First-principles data

Calculations on tetragonal PdAgGa$_2$ (space group P4/mmm, No. 123) with PBEsol yield a lowest zone-centre optic mode frequency (negative when imaginary) of 68.09 cm⁻¹.
With PET-OMat-S+D3(BJ) (machine-learned potential), we obtain for trigonal GeGaSbSe (space group P3m1, No. 156) a lowest zone-centre optic mode frequency (negative when imaginary) of 46.71 cm⁻¹.